{"compound": "Ga in place of one Si atom 2.3 Å below the Mo/Si-terminated tetragonal MoSi2(110) surface", "method": "rev-vdW-DF2", "remark": "this method missed its lab check on pure metals", "formation energy of substitutional Ga at the Si site relative to GaH3(g) − 3/2 H2(g) and Si(s) [eV]": -0.77, "segregation energy relative to the equivalent site 4.5 Å below the surface (negative if this site is favored) [eV]": 0.10}
{"compound": "single Ag-for-Mo substitution in the uppermost atomic plane of Mo(100)", "method": "rev-vdW-DF2", "remark": "this method missed its lab check on pure metals", "Ag_Mo defect formation energy with chemical potentials from solid Ag and solid Mo [eV]": -0.67, "segregation energy relative to the equivalent site 4.6 Å below the surface (negative if this site is favored) [eV]": -2.67}
{"compound": "Ir in place of one Al atom 5.5 Å below the Al-terminated γ-TiAl(110) surface", "system": "indices of the four-atom cell", "method": "rev-vdW-DF2", "remark": "this method missed its lab check on pure metals", "Ir_Al defect formation energy with chemical potentials from solid Ir and solid Al [eV]": -1.00}
{"compound": "Be_Zr in a-ZrB2", "system": "average over sites", "method": "PBEsol on r2SCAN geometries", "remark": "not checked against measurements; a learned potential made the glass", "ΔE_sub, reference: bulk Be, bulk Zr [eV]": 2.77}
{"compound": "tungsten replacing one silicon atom 0.5 Å beneath the C54-phase TiSi2(131) surface terminated by silicon and titanium", "system": "shortest axis a, longest axis c", "method": "BEEF-vdW on rescaled rev-vdW-DF2 geometries", "remark": "the same calculation in rev-vdW-DF2 missed its lab check on pure metals", "W_Si defect formation energy with chemical potentials from solid W and solid Si [eV]": 1.21, "segregation energy relative to the equivalent site 4.6 Å below the surface (negative if this site is favored) [eV]": -0.81}
{"compound": "Mo in place of one N atom 4.8 Å below the N-terminated ε-TaN(10-11) surface", "system": "Mo relaxes off the site", "method": "BEEF-vdW on rescaled rev-vdW-DF2 geometries", "remark": "the same calculation in rev-vdW-DF2 missed its lab check on pure metals; metastable, as a structure with a displaced host atom lies over 1 eV lower", "substitution energy E_sub, Mo on N site, μ_Mo = μ(bulk Mo), μ_N = μ(NH3, gas) − 3/2 μ(H2) [eV]": 8.65}
{"compound": "Ru substituting for one Al atom at a depth of 2.9 Å in Al-terminated NiAl(100)", "method": "rev-vdW-DF2", "remark": "this method missed its lab check on pure metals; the clean slab may be magnetic", "Ru_Al defect formation energy with chemical potentials from solid Ru and solid Al [eV]": 1.38}
{"compound": "hydrogen incorporated substitutionally at one lattice site 4.0 Å into ferromagnetic cobalt from its (0001) surface", "system": "H sitting off-center within the vacancy, E_f of the vacancy included", "method": "r2SCAN+rVV10 on rescaled rev-vdW-DF2 geometries", "remark": "the same calculation in rev-vdW-DF2 missed its lab check on pure metals", "substitutional formation energy of H on the Co site relative to ½ H2(g) and ferromagnetic bulk Co [eV]": 1.96}
{"compound": "single Rh dopant replacing a host atom 1.2 Å under the Cu(110) surface", "method": "BEEF-vdW on rescaled rev-vdW-DF2 geometries", "remark": "the same calculation in rev-vdW-DF2 missed its lab check on pure metals", "Rh_Cu defect formation energy with chemical potentials from solid Rh and solid Cu [eV]": -0.02, "segregation energy relative to the equivalent site 3.7 Å below the surface (negative if this site is favored) [eV]": 0.10}
{"compound": "single I dopant replacing a host atom 2.3 Å under the Ru(10-11) surface", "method": "rev-vdW-DF2", "remark": "this method missed its lab check on pure metals", "formation energy of substitutional I on the Ru site relative to HI(g) − 1/2 H2(g) and Ru(s) [eV]": 3.75, "segregation energy relative to the equivalent site 4.4 Å below the surface (negative if this site is favored) [eV]": 0.26}
{"compound": "Hf_Ta in a-TaB2", "system": "average over sites", "method": "RPBE on r2SCAN geometries", "remark": "not checked against measurements; a learned potential made the glass", "ΔE_sub, reference: bulk Hf, bulk Ta [eV]": -0.45}
{"compound": "Sc_Si in CoSi2(110) (Co/Si-terminated, site depth 3.8 Å)", "method": "RPBE on rescaled rev-vdW-DF2 geometries", "remark": "the same calculation in rev-vdW-DF2 missed its lab check on pure metals", "Sc_Si defect formation energy with chemical potentials from solid Sc and solid Si [eV]": 0.31}